LDA run on AgAl (space group R3̄m) finished: average DOS within approximately ±0.2 eV of the Fermi level = 0.291 states/eV per atom
optB88-vdW run on Ni₃In₂Bi₂ (space group C2/m) finished: average DOS within approximately ±0.2 eV of the Fermi level = 0.545 states/eV per atom
vdW-DF-C09 run on Ir₇Pt (space group Cmmm), +1.2% biaxial strain in the (010) plane finished: average DOS within approximately ±0.2 eV of the Fermi level = 1.036 states/eV per atom, ΔE vs. the undeformed cell = 7.497 meV per atom, average in-plane normal stress (+ tensile, − compressive) = 6.567 GPa
PBEsol run on Pt3Pd3GeSi2 (space group P-62m), +3.6% biaxial strain in the (0001) plane, other dimensions held finished: average DOS within approximately ±0.2 eV of the Fermi level = 0.199 states/eV per atom
optB88-vdW run on MnP-type PdGe, +1% biaxial strain in the (010) plane finished: average DOS within approximately ±0.2 eV of the Fermi level = 0.299 states/eV per atom
PBEsol run on infinite-layer CaCoO₂ (space group P4/mmm) finished: average DOS within approximately ±0.2 eV of the Fermi level = 0.735 states/eV per atom, Fermi velocity averaged over the Fermi surface = 2.841 10⁵ m/s, spin polarization ratio near the Fermi energy = -74.62 %, largest atomic spin magnetic moment = 1.752 μ_B
r²SCAN run on HfW (space group P4/mmm) finished: average DOS within approximately ±0.2 eV of the Fermi level = 0.900 states/eV per atom, Fermi velocity averaged over the Fermi surface = 5.029 10⁵ m/s
revTPSS run on Al4TeSeP2 (space group Fmm2), at 6 GPa finished: average DOS within approximately ±0.2 eV of the Fermi level = 0.335 states/eV per atom
PBEsol run on Cr2VTe4 (space group C2/m), -3% biaxial strain in the (001) plane, other dimensions held finished: average DOS within approximately ±0.2 eV of the Fermi level = 0.562 states/eV per atom, spin polarization ratio near the Fermi energy = 36.20 %, largest atomic spin magnetic moment = 2.779 μ_B, ΔE vs. the undeformed cell = 19.10 meV per atom, average in-plane normal stress (+ tensile, − compressive) = -4.925 GPa
PBEsol run on CeZn₅ (space group P6/mmm), +2.4% biaxial strain in the (11-20) plane, other dimensions held (remark: doubtful) finished: average DOS within approximately ±0.2 eV of the Fermi level = 1.337 states/eV per atom, spin polarization ratio near the Fermi energy = 60.67 %
LAK run on Ta2Nb2CN3 (space group I4/mmm) finished: average DOS within approximately ±0.2 eV of the Fermi level = 0.454 states/eV per atom
PBEsol run on SnSi3Ge4 (space group P3m1) finished: average DOS within approximately ±0.2 eV of the Fermi level = 0.096 states/eV per atom
RPBE run on GaAlPSb (space group R3m) finished: average DOS within approximately ±0.2 eV of the Fermi level = 0.028 states/eV per atom
PBE run on SnPbGe₂ (space group Pmm2), -2.4% biaxial strain in the (100) plane finished: average DOS within approximately ±0.2 eV of the Fermi level = 0.166 states/eV per atom
PBEsol run on AuInSn (space group Cm) finished: average DOS within approximately ±0.2 eV of the Fermi level = 0.323 states/eV per atom
r²SCAN run on HfTiGeSi3 (space group C2), -1% uniaxial strain along [100] finished: average DOS within approximately ±0.2 eV of the Fermi level = 0.323 states/eV per atom
PBE run on NiAu₂In₃ (space group P3m1) finished: average DOS within approximately ±0.2 eV of the Fermi level = 0.367 states/eV per atom
PBEsol+SOC run on SnGe₃ (space group P3m1) finished: average DOS within approximately ±0.2 eV of the Fermi level = 0.097 states/eV per atom
WC run on PtPd₅Ge₂Si (space group Pm) finished: average DOS within approximately ±0.2 eV of the Fermi level = 0.222 states/eV per atom
r2SCAN+rVV10 run on ReTiS₂Se₂ (space group P3m1) finished: average DOS within approximately ±0.2 eV of the Fermi level = 0.558 states/eV per atom, spin polarization ratio near the Fermi energy = 60.75 %, largest atomic spin magnetic moment = 0.710 μ_B
PBEsol run on W₂Re (space group Fmmm) finished: average DOS within approximately ±0.2 eV of the Fermi level = 0.758 states/eV per atom, Fermi velocity averaged over the Fermi surface = 6.738 10⁵ m/s
PBEsol run on NaCl-type SnP, -4.5% uniaxial strain along [001] finished: average DOS within approximately ±0.2 eV of the Fermi level = 0.329 states/eV per atom, longitudinal stress in uniaxial tension (+) or compression (−) = -10.51 GPa
r²SCAN run on YZrS₂ (space group R3̄m) finished: average DOS within approximately ±0.2 eV of the Fermi level = 0.452 states/eV per atom, Fermi velocity averaged over the Fermi surface = 7.509 10⁵ m/s
PBE run on SiGa (space group I4̄m2) finished: average DOS within approximately ±0.2 eV of the Fermi level = 0.406 states/eV per atom, Fermi velocity averaged over the Fermi surface = 12.00 10⁵ m/s
PBEsol run on Co₂NiSi₆ (space group P3̄m1), -3.6% biaxial strain in the (0001) plane finished: average DOS within approximately ±0.2 eV of the Fermi level = 0.236 states/eV per atom, ΔE vs. the undeformed cell = 34.87 meV per atom, average in-plane normal stress (+ tensile, − compressive) = -11.29 GPa
SCAN run on HfCoCuAl (space group Pmm2) finished: average DOS within approximately ±0.2 eV of the Fermi level = 0.624 states/eV per atom, Fermi velocity averaged over the Fermi surface = 3.923 10⁵ m/s
PBEsol run on Li₃MoI₆ (space group Fm3̄m), at 15 GPa finished: average DOS within approximately ±0.2 eV of the Fermi level = 0.521 states/eV per atom
PBE run on Ga3Sb2As (space group P3m1) (remark: doubtful) finished: average DOS within approximately ±0.2 eV of the Fermi level = 0.035 states/eV per atom
LAK run on Ba2Hf2Se3Te3 (space group P-6m2), at 2 GPa finished: average DOS within approximately ±0.2 eV of the Fermi level = 0.130 states/eV per atom
AM05 run on RuIr (space group R3̄m) finished: average DOS within approximately ±0.2 eV of the Fermi level = 0.930 states/eV per atom, Fermi velocity averaged over the Fermi surface = 6.775 10⁵ m/s
PW91 run on Ti₂Nb₂CN₃ (space group I4/mmm), +3.6% shear strain between [110] and [001] finished: average DOS within approximately ±0.2 eV of the Fermi level = 0.407 states/eV per atom
PBE run on NaLiMn2S4 (space group Pmm2) (remark: not the ground state) finished: average DOS within approximately ±0.2 eV of the Fermi level = 0.439 states/eV per atom, largest atomic spin magnetic moment = 3.753 μ_B